Calculated properties

DFT (PBEsol) run on Mg3Pb (P6_3/mmc, No. 194), on the lattice of Mg3Ge finished: DOS within ~0.2 eV of EF = 0.340 states/eV per atom
DFT (PBE) run on MoNi2Si6 (P-3m1, No. 164), at 5 GPa finished: volume = 13.8 A^3/atom
rev-vdW-DF2 run on Tl2Te5 (I4/m, No. 87) finished: lowest zone-center optical phonon frequency (negative if imaginary) = 13.06 1/cm
DFT (PBE) run on Au5Cu3Sn8 (C2/m, No. 12), +1.5% biaxial strain in the (001) plane finished: volume = 22.4 A^3/atom